Computed values

| crystal | symmetry | case | theory | strain energy per atom [meV/atom] | mean biaxial stress (tension positive) [GPa] |
|---|---|---|---|---|---|
| Sb2S3 | C2/m | -3% biaxial strain in the (001) plane | PBE+D3(BJ) | 10.26 | -2.312 |
| orthorhombic dicobalt phosphide | - | biaxial ε∥ = -1.2%, (100) plane | DFT (PBEsol) | 3.657 | -4.629 |